Calculated properties

Calculations on the (110) face of tetragonal Ru5Si4Zn in P4/mmm with r2SCAN yield a specific surface energy of 2.0 J m⁻².
Calculations on TbCuGe in P63mc with r2SCAN (remark: 4f moments left out) yield a net spin moment of 0.0 μB/atom.
With r²SCAN+rVV10, we obtain for the (110) face of orthorhombic NaO3PbRb in Cmcm an ionisation energy of 4.5 eV.
With r2SCAN, we obtain for Ta2Cu2Be15 in R-3m a net spin moment of 0.0 μB/atom.
With r²SCAN+rVV10, we obtain for orthorhombic Pd4SiSn in Pnma an atomic volume of 15 Å³ per atom.
Calculations on tetragonal GeO9V3 in P4/ncc (double counting: following, bands: r2scan, kelvin: 600) with r²SCAN+DMFT at 600 K yield a magnetic-ion character at the poorer band edge in DMFT, set to 0 if gapless or if a wide band determines the gap of 8 %.
Calculations on columbite MgNb2O6 with HSE06 yield a modulus of elasticity (HSE06) of 196 GPa, a shear modulus G of 76.6 GPa and a bulk modulus calculated with the HSE06 hybrid functional of 150 GPa.
Calculations on GeSi2O6 in C2/c with r2SCAN yield an incompressibility of 25 GPa.
With r2SCAN, we obtain for natrotantite (Na2O11Ta4) a formation energy of -3.0 eV/atom.
With HSE06, we obtain for cubic MgS4Zn3 in P-43m a formation energy of -1.1 eV/atom.
With G0W0@r²SCAN, we obtain for tetragonal CoGa5Hf in P4/mmm (start: r²SCAN) a quasiparticle residue Z_F at the Fermi surface in G₀W₀ starting from r2SCAN of 0.71, a quasiparticle band narrowing at the Fermi energy (G₀W₀ on top of r²SCAN) of 16 % and a G0W0 occupied bandwidth (r2SCAN starting point) of 12.41 eV.
Calculations on the (211) surface of YNi4As2 in P42/mnm (no spin) with r2SCAN yield a specific surface energy of 1.4 J m⁻².
Calculations on orthorhombic AsNTi3 in Cmcm with r2SCAN yield an atomic volume of 13 Å³ per atom.
Calculations on the (112) face of monoclinic Ga3Nd3Pt8 in C2/m with r2SCAN yield a specific surface energy of 1.2 J m⁻².
With LAK, we obtain for tetragonal NaPZn in P4/nmm a density ρ of 3.51 g/cm^3 and an energy above the lowest-energy combination of other phases of 28 meV atom⁻¹.
Calculations on the (111) face of MgCu2-type Al2Sr in Fd-3m with r2SCAN yield a specific surface energy of 0.8 J m⁻².